Crystal, Space group, Case, Method, Remark, Result
clean GaAs(110), -, "C atom (bonded to 3 H and C; one of 2 alike) of intact adsorbed AlMe2(OiPr), coverage 0.74 per nm²", r2SCAN on r2SCAN+rVV10 geometries, -, "Bader charge of C (ground state) 0.18 e; Bader charge of C (with the core hole, counting its charge) -1.10 e; adsorbate's gain of Bader electrons with the core hole (which overstates the charge transfer) 0.13; range of the initial-state C 1s shifts over the like atoms (highest less lowest) 0.21 eV"
4H-CSi, "P6₃mc, #186", "Ti-O pair (Ti_Si–Oᵢ), 4H polytype, charge -2, on the Si site with 4 C at 1.88 to 1.89 Å", DFT (r2SCAN), -, "Bader charge of C (mean over 3 atoms 2.0 Å from the defect's centre) -2.51 e; Bader charge of Si (mean over 3 atoms 2.3 Å from the defect's centre) 2.80 e; Bader charge of C (mean over 2 atoms 2.9 Å from the defect's centre) -2.70 e; Bader charge of C (one atom 3.0 Å from the defect's centre, the lower in value of 2 sorts there) -2.70 e; Bader charge of C (one atom 3.0 Å from the defect's centre, the higher in value of 2 sorts there) -2.63 e; Bader charge of Si (mean over 2 atoms 3.3 Å from the defect's centre) 2.74 e"
clean Pt(111), -, "C atom (in C12H9Co2O6; bonded to 2 C, and to 2 Pt of the surface) of reacted dicobalt hexacarbonyl tert-butylacetylene (split into C12H9Co2O6 (on Pt) and H (on Pt)), coverage 0.94 per nm²", r2SCAN on r2SCAN+rVV10 geometries, other products may be lower, "Bader charge of C (ground state) -0.12 e; Bader charge of C (with the core hole, counting its charge) -1.01 e; adsorbate's gain of Bader electrons with the core hole (which overstates the charge transfer) 1.15"
"Ru(0001), with a full layer of H in fcc hollows", -, "C atom (in C16H41HfN4, which has no bond to the surface; bonded to 2 H, N and C; C-N 1.50 Å, C-C 1.52 Å; one of 3 alike) of reacted Hf(NEt2)4 (turned into C16H41HfN4 (with H from the slab, with no bond to the surface)), coverage 0.63 per nm²", r2SCAN on r2SCAN+rVV10 geometries, other products may be lower; the hole is probably overscreened in this small cell, "Bader charge of C (with the core hole, counting its charge) -0.80 e; adsorbate's gain of Bader electrons with the core hole (which overstates the charge transfer) 0.29"
(2×2) phase of fcc-site O on Ir(111) at 1/4 ML coverage, -, "C atom (bonded to 2 H and 2 C; one of 2 alike) of intact adsorbed (1,3-cyclohexadiene)(methylcyclopentadienyl)iridium, coverage 0.98 per nm²", r2SCAN on r2SCAN+rVV10 geometries, "partly dissociated, with a bond stretched by over 18%; a bond of the surface opens", Bader charge of C (ground state) 0.07 e; adsorbate's gain of Bader electrons with the core hole (which overstates the charge transfer) 0.78
MoP, "P6̄m2, #187", "carbon trapped by the phosphorus vacancy, C next to 6 Mo", DFT (r2SCAN), -, Bader charge of C -1.22 e; Bader volume of C 11.5 Å³
clean Co(0001), -, "C atom (bonded to 3 H and C) of intact adsorbed butanal, coverage 1.19 per nm²", r2SCAN on r2SCAN+rVV10 geometries, -, Bader charge of C (ground state) 0.00 e
bare Pd(111), -, "C atom (in CH3Ga; bonded to 3 H and Ga) of reacted GaMe3 (split into CH3Ga (on Pd) and 2 × CH3 (on Pd)), coverage 0.95 per nm²", r2SCAN on r2SCAN+rVV10 geometries, other products may be lower, "Bader charge of C (ground state) -0.43 e; Bader charge of C (with the core hole, counting its charge) -1.20 e; adsorbate's gain of Bader electrons with the core hole (which overstates the charge transfer) 0.80"
bare Ge(100) slab with p(2×2) dimer buckling, -, "C atom (bonded to 2 O and C) of intact adsorbed EtCOOH, coverage 0.78 per nm²", r2SCAN on r2SCAN+rVV10 geometries, -, Bader charge of C (ground state) 1.54 e
amorphous InGaZnO4 with 6.9 OH per nm², -, "C atom (bonded to 2 H, N and C; one of 4 alike) of intact adsorbed Hf(NEtMe)4, coverage 0.43 per nm²", r2SCAN on r2SCAN+rVV10 geometries, "one small patch, and a learned potential made the glass; the surface is metastable, as it has a lower form; at best metastable, as a reacted form is lower", "Bader charge of C (ground state) 0.42 e; Bader charge of C (with the core hole, counting its charge) -0.73 e; adsorbate's gain of Bader electrons with the core hole (which overstates the charge transfer) 0.10; range of the initial-state C 1s shifts over the like atoms (highest less lowest) 0.30 eV"
bare Mo(110), -, "C atom (bonded to 2 H, C and P) of intact adsorbed BuPO3H2, coverage 0.65 per nm²", r2SCAN on r2SCAN+rVV10 geometries, -, Bader charge of C (ground state) -0.67 e
bare β-Si3N4(10-10), -, "C atom (bonded to 3 H and C; C-C 1.53 Å) of intact adsorbed ZnEt2, coverage 0.76 per nm²", r2SCAN on r2SCAN+rVV10 geometries, "at best metastable, as a reacted form is lower", "Bader charge of C (ground state) 0.03 e; Bader charge of C (with the core hole, counting its charge) -1.08 e; adsorbate's gain of Bader electrons with the core hole (which overstates the charge transfer) 0.15"